Calculated properties

Formula & Case & Theory & Closest C(ads)–Pt(surf) contact [Å] & d$_{max}$(C-C) within the adsorbate [Å] \\
\hline
cod adsorbed on Pt(111) & cod: 1,5-cyclooctadiene & rev-vdW-DF2 & 2.10 & 1.54 \\